| Formula | Method | Remark | Result |
|---|---|---|---|
| Y$_5$Si$_3$ (10-10) covered by Pt$_2$Si (101) | r²SCAN+rVV10 | - | ideal work of separation 3.38 J/m²; shortest interatomic distance across the interface 2.34 angstrom; Φ(Pt$_2$Si) − Φ(Y$_5$Si$_3$) 2.24 eV |
| K (110)/baddeleyite-structured HfO$_2$ (−111) | r²SCAN+rVV10 | this method failed a lab check: a work of adhesion's change between two substrates | ideal work of separation 0.49 J/m²; effective work of adhesion min(W$_{sep}$, 2γ_metal) 0.26 J/m²; θ$_c$ 0 ° |
| AlSb (100) covered by BiCuS$_2$ (001) | r²SCAN+rVV10 | - | ideal work of separation 0.83 J/m²; shortest interatomic distance across the interface 2.26 angstrom; interface dipole potential -0.04 eV |
| Sb2Te3(0001) [R-3m]/BaSnF6(11-20) [R-3] | r²SCAN+rVV10 | - | ideal work of separation 0.20 J/m²; shortest interatomic distance across the interface 3.13 angstrom; interface dipole potential -0.17 eV |